With r2SCAN, we obtain for GeO5Te in P2_1/c, no. 14 a ρ_calc of 6.39 g/cm^3, an energy relative to the most stable decomposition products of 109 meV atom⁻¹ and an atomisation energy per atom of 4.11 eV/atom.
With r2SCAN, we obtain for Mg3Sc2GeS4 in C2/m a ρ_calc of 3.23 g/cm^3, an energy relative to the most stable decomposition products of 76 meV atom⁻¹ and an atomisation energy per atom of 4.44 eV/atom.
With r2SCAN, we obtain for CInZr2 MAX phase a ρ_calc of 6.98 g/cm^3, an energy relative to the most stable decomposition products of -37 meV atom⁻¹, an atomisation energy per atom of 6.17 eV/atom and a DOS at the Fermi level of 0.26 per eV per atom. Measurements on it find a density of 7.1 g/cm³ (theoretical density from lattice parameters).
Calculations on InTe6Zn5 in R3m, no. 160 with r2SCAN yield a ρ_calc of 5.75 g/cm^3, an energy relative to the most stable decomposition products of 33 meV atom⁻¹ and a DOS at the Fermi level of 0.09 per eV per atom.
Calculations on Ac2FN in R-3m, no. 166 with r2SCAN yield a ρ_calc of 9.65 g/cm^3, an energy relative to the most stable decomposition products of 183 meV atom⁻¹, an atomisation energy per atom of 5.20 eV/atom and a DOS at the Fermi level of 0.28 per eV per atom.
With PBEsol, we obtain for AsLa6S5 in C2/m, no. 12 a ρ_calc of 5.88 g/cm^3, an energy relative to the most stable decomposition products of 1 meV atom⁻¹ and a DOS at the Fermi level of 0.50 per eV per atom.
With r2SCAN+rVV10, we obtain for CuInSiS4 in Cmcm a ρ_calc of 4.05 g/cm^3, an energy relative to the most stable decomposition products of 89 meV atom⁻¹ and an atomisation energy per atom of 4.02 eV/atom.
With r2SCAN, we obtain for Bi4Hf4LiRe16Ta14 in Cm, no. 8 a ρ_calc of 16.41 g/cm^3, an energy relative to the most stable decomposition products of 25 meV atom⁻¹, an atomisation energy per atom of 7.31 eV/atom and a DOS at the Fermi level of 0.29 per eV per atom.